Simulation summary

- hexagonal Sr₅Ga₂Al₃Sn in P6̄m2, #187, neutral Al_Ga defect, 33-atom supercell, referenced to the pure elements: DFT-r2SCAN defect formation energy 0.56 eV
- monoclinic HfWO₅ in Cc, #9, Ta_W defect, on 1 of 4 sublattice sites: DFT-PBEsol total spin moment per cell 1 Bohr magnetons, largest single-site spin moment (m_max) 0.255 Bohr magnetons